Simulation summary

Within v2-sregTM, the (100) surface of CaAu2GaAl (space group I-4m2) (8.3 Å film) is found to have a workfunction of 3.98 eV.
Within optB86b-vdW, the (001) facet of Bi₂HgSn₂ (space group P-1) (11.5 Å film) is found to have a workfunction of 4.23 eV.
Within MS-PBEl, the (001) facet of Sn₂CuBa (space group Cmcm) (9.2 Å film) is found to have a workfunction of 3.53 eV.
Within PBEsol, the (10-10) facet of TiMgN₂ (space group R-3m) (6.1 Å film) is found to have a workfunction of 4.23 eV.